DFT results

| Crystal | System | Theory | Remark | Fermi level position above the In0.5Ga0.5As VBM where the stable charge state changes between +2 and +1 [eV] | Fermi level position above the In0.5Ga0.5As VBM where the stable charge state changes between +2 and 0 [eV] | Fermi level position above the In0.5Ga0.5As VBM where the stable charge state changes between +1 and 0 [eV] |
|---|---|---|---|---|---|---|
| O interstitial in the interfacial region of Al2O3 on As-terminated (001) In0.5Ga0.5As | 0.2 Å into the In0.5Ga0.5As from interface 1, the upper As-terminated (001) face of In0.5Ga0.5As against Al2O3, bonded to 1 Al + 1 As at charge +2, bonded to 1 Al + 1 As at charge 0 | HISS | one site in one model; one charge is only metastable; includes a wider rearrangement of the stack; the same calculation in HSE06 missed its lab check | -0.16 | -0.10 | -0.03 |